AgZnSbO4 [I-4, no. 82] was studied in MACE-MPA-0 (machine-learned potential), where its cell volume per atom equals 17.6 A^3/atom.
ordered TiSi0.5Ge0.5 [P2/m, no. 10] was studied in DFT-PBEsol, where its cell volume per atom equals 14.8 A^3/atom.